AlCu [P4/mmm], -1.5% uniaxial strain along [110]; PBEsol; theoretical band gap 0.00 eV [observed: unstrained AlCu (body-centered orthorhombic): band gap 0 eV (metallic, no gap)]
GeBi2Sb2S7 [P-3m1, no. 164]; r2SCAN+rVV10; theoretical band gap 0.59 eV
ordered GaSb0.5As0.5 [P-4m2, no. 115]; PBEsol; theoretical band gap 0.00 eV [observed: GaSb0.5As0.5 (alloy, F-43m): band gap 0.81 eV]
PtTi3Si4 [Pm, no. 6], +2% axial strain in the [001] direction; LAK; theoretical band gap 0.00 eV
ScSbSe2Te2 [P-6m2, no. 187]; rev-vdW-DF2; theoretical band gap 0.00 eV
ReW3S2Se6 [Pm, no. 6]; PBE; theoretical band gap 0.00 eV
ordered BiIn0.5Ga0.5O3 [P-6m2, no. 187]; HSE06@PBE; theoretical band gap 2.34 eV
NbHfPb2O6 [Fm-3m, no. 225]; AM05; theoretical band gap 0.00 eV
Cd3ZnS4 [Pm], +0.5% biaxial strain in the (001) plane; HSE06@PBE; theoretical band gap 2.19 eV
Ta2O5 [Pmm2, no. 25]; HSE06@PBE; theoretical band gap 3.88 eV [observed: Ta2O5 (phase not stated): band gap 4.0 eV (approximate)]
SnHfSe2Te2, nanosheet, +4% in-plane uniaxial strain perpendicular to the shortest lattice vector, other dimensions fixed; PBE; theoretical band gap 0.00 eV
ZnHgPbTe3 [P3m1, no. 156]; PBE+D3; theoretical band gap 0.57 eV